Simulation summary

Calculations on C_N (site 3 of 5) in Sc7YN8 in P4/mmm (6.25% C substitution) with r2SCAN+D3(BJ)-ATM (remark: doubtful) yield a net spin magnetic moment per cell of 0.130 μ_B and a highest spin moment of any atom of 0.056 μ_B.
Calculations on Cl_S (3-fold site) in a sheet of ZrS3 (4.17% Cl substitution) with r²SCAN (remark: doubtful) yield a net spin magnetic moment per cell of 0.333 μ_B and a highest spin moment of any atom of 0.184 μ_B.
With r²SCAN, we obtain for neutral Vac_P in KH3Cu2P2O8F2 in C2/m (supercell of 36 atoms) a net spin magnetic moment per cell of 7 μ_B and a highest spin moment of any atom of 0.976 μ_B.
With PBEsol, we obtain for Rh substituting for Sn in SrSnO3 in Imma (12.5% Rh) a net spin magnetic moment per cell of 1 μ_B and a highest spin moment of any atom of 0.527 μ_B.
Calculations on Sb_S (site 2 of 3) in ordered GaTe0.625S0.375 in P3m1 (sublattice concentration 1/9) with r2SCAN+rVV10 (remark: doubtful) yield a net spin magnetic moment per cell of 0.125 μ_B and a highest spin moment of any atom of 0.035 μ_B.
Calculations on Sn_Ta in TaAgF6 in P4_2/mcm (sublattice concentration 1/4) with HLE16 yield a net spin magnetic moment per cell of 1 μ_B and a highest spin moment of any atom of 0.173 μ_B.
With r²SCAN, we obtain for Br_S in CdCs2S2 in Ibam (sublattice concentration 1/12) a net spin magnetic moment per cell of 1 μ_B and a highest spin moment of any atom of 0.189 μ_B.
Calculations on neutral Vac_P (site 4 of 5) in Al3In3P5Sb in Cm (supercell of 36 atoms) with PBEsol (remark: doubtful) yield a net spin magnetic moment per cell of 0.204 μ_B and a highest spin moment of any atom of 0.019 μ_B.